According to PET-OMat-S (machine-learned potential), C1 V1 Zr2 (P63/mmc) has an energy of formation of -0.2 eV/atom. At the DFT (PBEsol) level, Mg4PbSi (R3m) shows an energy of formation of 0.0 eV/atom. At the SevenNet-l3i5 (machine-learned potential) level, I1 In1 S4 Ti2 (P4/mmm) shows an energy of formation of -0.8 eV/atom. At the DFT-LDA level, Mo1 O3 (Cmcm) (remark: doubtful: it includes the strain energy of another functional's geometry) shows an energy of formation of -2.2 eV/atom. In experiments on Mo1 O3 (Mo1 O3 type, Pnma), the formation enthalpy is -745.6 kJ/mol (298 K).